DFT results

HSE run on MgTiIrAl (F-43m), Tl_Al, 6.25% Tl doping finished: a-axis length = 6.214 Å, doped-site bond distance d_avg, averaged over the 8 nearest neighbours = 2.787 Å, volume change per atom = 0.839 %
r²SCAN run on SnGe3Si3 (Cm), Al substituting for Si (site 5 of 6), 1 in 18 finished: a-axis length = 6.980 Å, cell length b = 4.029 Å, c-axis length = 23.20 Å, doped-site bond distance d_avg, averaged over the 4 nearest neighbours = 2.479 Å, volume change per atom = 0.286 %
HSE06+D3 run on gamma-InSe (R3m) finished: a-axis length = 4.028 Å, c-axis length = 25.68 Å [measured: a = 4.002, c = 24.961 Å (γ, single crystal)]
r²SCAN run on Sr₂BiF₂ (I4/mmm) finished: a-axis length = 4.068 Å, c-axis length = 14.39 Å, mass density = 5.888 g/cm³, ⟨dNN⟩ = 2.701 Å, shortest interatomic distance = 2.472 Å